Compound  Space group  Method  Remark  Mixing energy relative to CaBi and PtBi in the P63/mmc structure [meV/atom]
CaPt5Bi6  R32  PBEsol  doubtful: the cell and its end members may not have kept one structure  -1.397